Calculated properties

GaGeO3 [P-31m] (carriers: holes) was studied in HSE06 with spin-orbit coupling where it matters, averaged at 300 K, over all directions, where its mean hole mass in HSE06 equals 0.86 mₑ.

Within phonons at Γ and the response to a field (r2SCAN+rVV10), Zn3TeS2 [Fdd2] is found to have a static permittivity, as AMSET was given it of 9.4 and a polar phonon's effective energy of 37 meV.